Calculated properties

crystal & case & method & remark & integrated spin density in charge state +1 [Bohr magnetons] & largest Hirshfeld atomic magnetic moment, on Si, in charge state +1 [Bohr magnetons] \\
\hline
O vacancy with 2 H atoms added near the interface between HfO2 and Si(001) & a-HfO2, 2.7 Å from interface 1 = upper Si(001) surface in contact with HfO2 & HSE06 hybrid DFT & one site in one model & 1 & 0.53 \\